Computed values

baddeleyite-type hafnium oxide, nitrogen incorporated on the oxygen sublattice adjacent to tin incorporated on the hafnium sublattice, charge 0, spin 1/2, on the O site with 3 Hf at a mean 2.08 Å, about C1 symmetry, nucleus: O with 3 Hf at 2.04 to 2.15 Å, 2.75 Å from the atom with the most spin
functional: r²SCAN on HSE06 geometries
remark: this charge is never the stable one
e²qQ/h for ¹⁷O: 0.85 MHz
∫(ρ↑ − ρ↓) dV over the atom's Voronoi cell: 0.041 electrons